## the reaction Al(N(CH3)2)F* → Al(N(CH3)2)* + F* on Al-terminated NiAl(100)
r²SCAN+rVV10//rev-vdW-DF2 results
remark: this method puts whole depositions too far uphill
ΔE_r (each adsorbed species calculated separately): -0.03 eV

## hydroxylated α-cristobalite SiO2(101) (single silanols, 4.9 OH/nm²), reaction O-W(NtBu)2(NMe2)* + NH2 → O-W(NtBu)2(NMeCH2)* + NH3 (hydrogen abstraction by a radical; following O-H* + W(NtBu)2(NMe2)2 → O-W(NtBu)2(NMe2)* + HNMe2; the grafted W is bonded to one O of the surface), 1.63 nm² supercell
HSE06-D3(BJ)//r²SCAN+rVV10 results
remark: not checked against measurements
reaction energy from separated reactants to separated products: -0.82 eV
net energy change for adsorption plus surface reaction, starting from separated reactants and excluding product desorption: -0.97 eV
desorption energy of the gas-phase product: 0.15 eV

## amorphous Si3N4 with 4.3 NH2 and 4.3 NH per nm², etch step (*N)3Si(NH2) + HF(g) + NH3(g) → (*N)2SiF(NH2) + *NH + NH3(g) (HF breaking the Si-N back bond, with NH3 as the proton's relay), at the Si that starts bonded to N at 1.73, N at 1.73, N at 1.79 and N at 1.79 Å, whose 1.79 Å bond breaks, 1.16 nm² cell
HSE06-D3(BJ)//r²SCAN+rVV10 results
remark: not checked against measurements; its edge-sharing tetrahedra may be unusually reactive; one patch of a glass that a learned potential made; one site of one small amorphous model; other bonds change too; the product has a lower form; the surface is metastable, as it has a lower form
reaction energy from separated reactants to separated products: -0.39 eV
energy of reaction from infinitely separated reactants to surface-bound products prior to desorption: -0.71 eV

## surface reaction CHCHCHCHC* → CHCHC* + C2H2* on C54 TiSi2(131) (Si/Ti termination, a < b < c setting)
r²SCAN+rVV10//rev-vdW-DF2 results
remark: not checked against measurements
ΔE_r (each adsorbed species calculated separately): -0.13 eV

## SiH2I2* → SiH2I* + I* on Ni-precovered, Si-terminated NiSi2(111) (15.6 Ni/nm²), surface cell area 1.15 nm²
optB88-vdW//rev-vdW-DF2 results
remark: not checked against measurements; an adsorbed state may be short-lived; it may split as it lands
ΔE_r (each adsorbed species calculated separately): -0.66 eV

## elementary step CH3CH(CH3)N* → CH3C(CH3)N* + H* on the Al/Cu-terminated θ-CuAl2(101) surface
RPBE//rev-vdW-DF2 results
remark: not checked against measurements
ΔE_r (each adsorbed species calculated separately): 0.33 eV

## H2* → 2 H* on Cl-precovered Mo(321) (7.2 Cl/nm²), surface cell area 1.11 nm²
RPBE//rev-vdW-DF2 results
remark: not checked against measurements
ΔE_r (each adsorbed species calculated separately): -0.64 eV

## the reaction Al(CH3)3* → Al(CH3)2* + CH3* on Al-terminated RuAl(100) precovered with 1.9 tmm per nm², 1.07 nm² cell, tmm: trimethylenemethane
optB88-vdW//rev-vdW-DF2 results
remark: this method puts whole depositions too far uphill
ΔE_r (each adsorbed species calculated separately): 0.24 eV